Formula	Case	Method	Remark	Emission peak if radiative (hole capture at charge 0) [eV]
4H-SiC	Zn-for-C substitution (ZnC), lattice site of multiplicity 2 and Wyckoff letter b, bonded to 4 Si, bond lengths averaging 1.88 Å	r²SCAN with HSE06 band edges	such peaks were too low in GaN	1.38